With PBEsol on HSE06 geometries, we obtain for a N vacancy defect (Vac<sub>N</sub>) in β-Si<sub>3</sub>N<sub>4</sub> (#176) (charge 0, spin 1/2, on the N site with 3 Si at a mean 1.73 Å, about Cs symmetry, nucleus: Si with 3 N at 1.75 to 1.77 Å, 2.99 Å from the atom with the most spin) a spin density integrated over the atom's Voronoi cell of 0.108 electrons. With ωB97M-V//ωB97X-D3(BJ), we obtain for the gas-phase dissociative ionization e⁻ + InH2(OMe) → InH2⁺ + OCH3 + 2 e⁻ (remark: not checked against measurements) an E<sub>th</sub> (thermochemical, 0 K) of 9.95 eV. With LDA on r²SCAN geometries, we obtain for the stacking fault denoted (3,3) in Zhdanov's notation, lying in the (0001) plane of SiC (#186) (4H, Zhdanov sequence along the outward normal of the Si face) (remark: not checked against measurements) a fault energy per unit area of 4.5 mJ/m². With B3LYP-D4/C-PCM, we obtain for the second transition state in the aqueous cleavage of the Si-O bond of Si(OSiH3)2(OH)-OSiH3 (a cluster model of SiO2) by NH2OH (by its O) (3 further explicit waters, etchant at 1 mol/L, associative path; at this point: H transfer) an interatomic distance r(Si-O) for the bond to the departing group of 1.844 angstrom and an imaginary frequency (absolute value) of 411 1/cm. With ωB97M-V//ωB97X-D3(BJ), we obtain for the gas-phase reaction e + AlO(OH) → Al(OH) + O⁺ + 2e (remark: not checked against measurements) an E<sub>th</sub> (thermochemical, 0 K) of 17.99 eV. With rev-vdW-DF2, we obtain for SiH4 adsorbed on bare Re(0001) (coverage 0.95 per nm², intact) (remark: partly dissociated, with a bond stretched by over 18%) a min. d(Si–Re), adsorbate Si to surface Re of 2.48 angstrom. Calculations on the gas-phase dissociation MoCpH(CO)3 → MoCpH(CO)2 + CO with ωB97M-V//ωB97X-D3(BJ) (remark: not checked against measurements; far from the other functionals; a ground state's spin is unsure) yield a BDE at 0 K of 2.05 eV. Calculations on the reaction Ru(acac)2(CO)2* → Ru(CH3C(O)CHC(CH2)O)(acac)(CO)2* + H* on Ru(0001) precovered with 1.3 acac per nm² (1.59 nm² cell, acac: acetylacetonate) with harmonic transition-state theory on optB88-vdW//rev-vdW-DF2 (remark: the same calculation in rev-vdW-DF2 missed its lab check on clean surfaces' barriers; the barrier may be too high, as the path starts above the reactants' lowest state; any barrier to entering the layer is left out; may be too fast, as any rise to the separated fragments isn't counted) yield a log10(reaction probability per collision from the gas) at 300 °C, site blocking by the layer ignored of 0.0. With DFT (LDA), we obtain for charge-compensated Mo-doped polar orthorhombic HfO<sub>2</sub> (Pca2_1) with Mo on 12.5% and vacancies on 6.25% of the cation sites (mechanically free, single Hf<sub>26</sub>Mo<sub>4</sub>O<sub>64</sub> SQS, monodomain, long axis as 1, polarization as 3, sign of P taken from the fluorite reference) (remark: not checked against measurements) a piezoelectric stress constant e31 of -2.47 C/m², a piezoelectric stress constant e32 of -2.27 C/m², a piezoelectric stress constant e15 of -0.39 C/m² and a piezoelectric stress constant e24 of 0.65 C/m². With r²SCAN+rVV10, we obtain for a free-standing (101)-cut membrane of rutile-structured GeO<sub>2</sub> (P42/mnm) comprising 6 cationic layers (double-sided adsorption, 1 H<sub>2</sub>O per side per (2×1) cell of 46 Å²) (remark: not checked against measurements) a mean surface M–(μ_2-O) bond distance of 1.81 angstrom, an average net atomic charge (Bader) of surface oxygen with 2 cation neighbors of -1.23 e, a mean surface M–(μ_3-O) bond distance of 1.95 angstrom, an average net atomic charge (Bader) of surface oxygen with 3 cation neighbors of -1.26 e, an average bond length of surface OH bonded to 1 metal atom of 1.77 angstrom and a mean QTAIM charge of surface OH with 1 nearest-neighbour cation of -0.59 e. With ωB97X-D3(BJ), we obtain for the gas-phase ligand-exchange TS for MoCl<sub>4</sub> + SiH<sub>2</sub>I<sub>2</sub> → MoCl<sub>3</sub>I + SiH<sub>2</sub>ClI (S = 1 pathway) an incipient Si–Cl bond distance of 2.30 angstrom and a Mayer bond order between the bond-forming Si and Cl atoms of 0.70. With transition-state theory on optB88-vdW//r²SCAN+rVV10 (no better than guessing on published processes), we obtain for the initial uptake of HfCl4 after the inhibitor 1-hexyne (100 Pa; a layer with a one-molecule gap in each cell wherever it stays) on bare Cu(111) surface relative to amorphous SiO<sub>2</sub> with 4.1 OH nm⁻² (gas-phase precursor at a pressure of 10 Pa) (remark: r2SCAN+rVV10 missed its lab check on sticking probabilities; first steps on ideal surfaces, not a film's selectivity; one patch of a glass that a learned potential made; the limits are for a further step that takes 1 s or no time; the slab has a lower form; this approach missed its lab check on selectivity; uptake on Cu(111) may be too low) a lower limit of log_10[R<sub>uptake</sub>(Cu(111))/R<sub>uptake</sub>(SiO<sub>2</sub>)] at 150 °C of -8.1 and a log10(uptake rate on Cu(111) / uptake rate on SiO<sub>2</sub>) at 150 °C, upper limit of 0.0. With ωB97M(2)//PBE0-D3(BJ), we obtain for the gas-phase reaction TaCl5(NH3) → TaCl5 + NH3 (remark: not checked against measurements) a DH_298 (bond dissociation enthalpy) of 118.8 kJ mol⁻¹. With hybrid DFT (HSE06), we obtain for an Al–vacancy defect pair (Al<sub>Zn</sub>–Vac<sub>Zn</sub>) in InGaZnO<sub>4</sub> (#10) (Ga and Zn ordered in rows, charge 0, spin 1/2, about C1 symmetry, nucleus: O with 2 Ga at 1.87 to 2.17 Å and 2 Zn at 2.04 Å, 2.49 Å from the atom with the most spin) (remark: this charge is never the stable one) a principal component of A(¹⁷O) with the smallest absolute value of 1.38 MHz, an oxygen-17 hyperfine interaction tensor eigenvalue with the middle absolute value of 1.64 MHz, a ¹⁷O A-tensor eigenvalue of largest magnitude of -50.3 MHz and a core spin-polarisation contribution to A<sub>iso</sub>(¹⁷O) of 14.5 MHz. With DFT (LDA), we obtain for wurtzite GaN containing 8.33 at.% yttrium relative to total cations (film orientation (0001), 0% biaxial strain, Ga<sub>44</sub>Y<sub>4</sub>N<sub>48</sub> simulation cell, one quasi-random structure) (remark: not checked against measurements) an a lattice parameter of 3.206 angstrom and a c of 5.172 angstrom. With transition-state theory on PBE0-D3(BJ), we obtain for the gas-phase reaction La(iPrCp)3 + HF → La(iPrCp)2F + iPrCpH (remark: not checked against measurements; the saddle lies below the separated products; the reactants first form a complex; the barrier from the reactants' complex may be much higher) a log10 of the pseudo-first-order rate constant in s⁻¹ at 100 Pa of co-reactant and 200 °C of 5.1, a log10 of the pseudo-first-order rate constant in s⁻¹ at 100 Pa of co-reactant and 300 °C of 4.7 and a log10 of the pseudo-first-order rate constant in s⁻¹ at 100 Pa of co-reactant and 400 °C of 4.4.